Formula, Space group, Case, Functional, ε⊥ (normal to the (0001) plane) [%]
InGa5P2Sb4, P3m1, +0.75% biaxial strain in the (0001) plane, r2SCAN, -0.293
In3Al2As2Sb3, #160, "(0001) biaxial strain, ε = -2%", r2SCAN, 1.128
Ru2BiO6, #162, "(0001) biaxial strain, ε = +1%", r2SCAN, -1.592
Ba3As2S8, #164, "(0001) biaxial strain, ε = -0.75%", r2SCAN, 0.231
PtSSe, P3m1, +1.5% biaxial strain in the (0001) plane, r²SCAN+rVV10, -3.361
CsRb2Ag3As2, #166, "(0001) biaxial strain, ε = -1.5%", HSE06, 1.244
Pt5SSe8Te, #156, "(0001) biaxial strain, ε = +1.5%", r²SCAN+D3(BJ), -3.604
AcCd2BiO6, R3, -1.2% biaxial strain in the (0001) plane, HSE06, 1.380
Pt5SSe4Te5, #156, "(0001) biaxial strain, ε = +1%", r²SCAN+D3(BJ), -1.435
Ge2Bi2S2Te3, #160, "(0001) biaxial strain, ε = -1.6%", r²SCAN+rVV10, 1.608
YAgSn, P63mc, +2.4% biaxial strain in the (0001) plane, r2SCAN, -1.467
W2MoSe6, #187, "(0001) biaxial strain, ε = -0.75%", HSE06+D3, 0.252
Na5H4F, R-3m, -1% biaxial strain in the (0001) plane, HSE06, 0.388
MgCdZn4O6, P3, -3% biaxial strain in the (0001) plane, HSE06, 2.929
NaNbS2, P-6m2, -2% biaxial strain in the (0001) plane, HSE06, 0.923
V2WN3, P3, +2% biaxial strain in the (0001) plane, r2SCAN, -0.972
La5ZnPb3, #193, "(0001) biaxial strain, ε = -1.6%", r2SCAN, 1.787
V4ZrS10, P-3m1, -1% biaxial strain in the (0001) plane, r²SCAN+rVV10, 0.643
Ag9InSn2, P-6m2, -1.5% biaxial strain in the (0001) plane, r2SCAN, 1.076
TaNbVN3, #156, "(0001) biaxial strain, ε = +0.5%", r2SCAN, -0.163
V8Ga4BC3, R3m, -1.6% biaxial strain in the (0001) plane, r2SCAN, 1.052
Sc4Se3Te3, #166, "(0001) biaxial strain, ε = -0.75%", HSE06+D3, 0.383
MgPbSSe, #187, "(0001) biaxial strain, ε = -0.8%", PBEsol, 0.485
Hg3Zn3SSe5, P3m1, +1.2% biaxial strain in the (0001) plane, r2SCAN, -0.910
Mg2CdZnS4, #156, "(0001) biaxial strain, ε = +1.2%", HSE06, -0.956
palmierite-type Ba3Nb2O8, R-3m, +1% biaxial strain in the (0001) plane, r2SCAN, -0.665
TiMo3Se2Te6, #156, "(0001) biaxial strain, ε = -1%", r²SCAN+rVV10, 0.531
TiP-type HfAs, #194, "(0001) biaxial strain, ε = +2%", r2SCAN, -1.838
Pt2In, #194, "(0001) biaxial strain, ε = +2%", r2SCAN, -1.241
Ir2CuAl4, #166, "(0001) biaxial strain, ε = +1%", r2SCAN, -0.670
Be2BO3H, #167, "(0001) biaxial strain, ε = -1.5%", HSE06, 1.237
β-InSe, -, "(0001) biaxial strain, ε = +1%", r²SCAN+D3(BJ), -0.693